First-principles data

HSE06 on r2SCAN+rVV10 geometries predicts that parallel CdI2-type PbBr2 bilayer, AbC BcA stacking (sites lettered from the bottom, anions in capitals) (site order: bottom to top, uppercase = anion) (remark: not checked against measurements) has a calculated bandgap energy of 3.57 eV. PBEsol gives rutile-type TiO2 with 1 Sr and 2 Ta substituted on the Ti sublattice per 16-formula-unit cell (lowest-energy configuration found, zero stress, space group P1) (remark: not checked against measurements; the rutile cell can't hold a distortion that may lower it) a calculated bandgap energy of 1.98 eV. HSE06 gives wurtzite GaN with Cr on 8.33% of the cation sites (stress-free, one quasi-random Ga44Cr4N48 cell) (remark: this method missed its lab check) a calculated bandgap energy (counting any defect levels) of 1.87 eV. HSE06 on r2SCAN+rVV10 geometries gives wurtzite GaN with Be on 25% of the cation sites and Sn on 25% of the cation sites (stress-free, one quasi-random Ga24Be12Sn12N48 cell, lowest unconstrained path found for polarization reversal in 48 formula units) a calculated bandgap energy (at the transition state) of 1.64 eV. HSE06 on r2SCAN+rVV10 geometries gives wurtzite-type AlN with indium substituted on 8.33% and lanthanum on 8.33% of the cation sites (zero stress, one Al40In4La4N48 SQS supercell, coherent switching path through the planar layered-hexagonal structure) a calculated bandgap energy (at the transition state) of 3.23 eV. PBEsol gives perovskite-type SrTiO3 in which calcium replaces 2 of the strontium atoms and hafnium replaces 2 of the titanium atoms in 8 formula units (SG P1, 1 SQS cell, unstressed) (remark: not checked against measurements) a calculated bandgap energy of 2.47 eV. LDA gives a (001) superlattice of anatase TiO2 and SiO2 (2 and 1 cation planes in turn, stress-free, space group C2/c) (remark: not checked against measurements) a calculated bandgap energy of 2.17 eV. HSE06 on r2SCAN+rVV10 geometries gives polar orthorhombic (Pca21) Hf0.5Zr0.5O2 with Gd on 12.5% of the cation sites and F on 6.25% of the anion sites (zero stress, single Hf14Zr14Gd4O60F4 SQS, homogeneous polarization switching via the tetragonal phase) (remark: the tetragonal structure is distorted; 4f levels left out) a calculated bandgap energy (at the transition state) of 5.75 eV. HSE06 on r2SCAN+rVV10 geometries gives rock-salt GaN co-doped with 8.33 at.% Li and 16.7 at.% Zr (cation basis) (no applied stress, one SQS realization with cell contents Ga36Zr8Li4N48) (remark: this method missed its lab check) a calculated bandgap energy (counting any defect levels) of 2.74 eV. r2SCAN+rVV10 gives (Li, Ti) co-doped layered hexagonal GaN with 12.5% Li and 25% Ti on the cation sites, layers held flat (no applied stress, one SQS realization with cell contents Ga30Ti12Li6N48) (remark: the same calculation in HSE06 missed its lab check) a calculated bandgap energy (counting any defect levels) of 1.51 eV. HSE06 on r2SCAN+rVV10 geometries predicts that an antiparallel ZnBr2/ZrSe2 heterobilayer (CdI2-type ZnBr2 on top) in AbC BaC stacking (site order bottom to top, uppercase = anion, coherently strained layers) (remark: not checked against measurements) has a calculated bandgap energy of 1.09 eV. rev-vdW-DF2 with spin-orbit coupling predicts that monolayer boron phosphide on a polar monolayer of CuInP2Se6 (2×2 on 1×1 cells, the polar layer strained to fit, the polar layer's dipole away from boron phosphide, which lies on its side without the Cu) (remark: not checked against measurements) has a calculated bandgap energy of 0.48 eV. HSE06 on r2SCAN+rVV10 geometries predicts that magnesium-doped Hf0.25Zr0.75O2, antipolar orthorhombic phase (Pbca), 6.25% of cation sites doped, 3.12% of oxygen sites vacant as compensation (no applied stress, one SQS realization with cell contents Zr23Hf7Mg2O62) (remark: not checked against measurements) has a calculated bandgap energy (counting any defect levels) of 5.35 eV. HSE06 on r2SCAN+rVV10 geometries gives polar orthorhombic (Pca21) HfO2 with Be on 3.12% of the cation sites and compensating vacancies on 1.56% of the O sites ((001) film at +2% biaxial strain, one quasi-random Hf31BeO63 cell, uniform polarization reversal with oxygen crossing the cation planes, through Pbcm) a calculated bandgap energy (at the transition state) of 4.67 eV. r2SCAN+rVV10 predicts that magnesium and zirconium co-doped zinc blende Al0.75Sc0.25N, 2.08 at.% Mg and 2.08 at.% Zr on the cation sublattice (no applied stress, one SQS realization with cell contents Al34Sc12ZrMgN48) (remark: the same calculation in HSE06 missed its lab check) has a calculated bandgap energy (counting any defect levels) of 3.01 eV. HSE06 on r2SCAN+rVV10 geometries gives rock salt GaN with Ca on 25% of the cation sites and Nb on 12.5% of the cation sites (stress-free, one quasi-random Ga30Ca12Nb6N48 cell) (remark: this method missed its lab check) a calculated bandgap energy (counting any defect levels) of 2.75 eV.